Calculated properties

hexagonal InAl3C3 (space group P-6m2), substitutional lead impurity at the indium site (Pb_In), site fraction 1/4
functional: vdW-DF-C09
DOS within ~0.4 eV of EF: 0.279 states/eV per atom

SnSi4Ge3C2 (space group Imm2)
functional: PET-OMAD-S (machine-learned potential)
polycrystalline shear modulus in the Voigt-Reuss-Hill approximation: 53.02 GPa
Hill-averaged Young's modulus: 135.8 GPa
frequency of the highest optical mode at Γ in the computed cell: 694.8 1/cm
ΔE_mix vs. Imm2 SnSi4Ge5 and Imm2 SnSi4C5: 239.4 meV/atom

Ti2MoSi6 (space group C222), V substituting for Mo, 1 in 4
functional: r2SCAN meta-GGA
lattice constant a: 4.673 Å
lattice constant b: 8.109 Å
c: 6.480 Å
⟨dNN⟩ (dopant site, 10-fold coordination): 2.617 Å
volumetric strain based on volume per atom: -0.466 %

orthorhombic Ga2Al2As3P (space group Fmm2)
functional: GFN1-xTB (tight binding)
volume per atom: 22 Å3/atom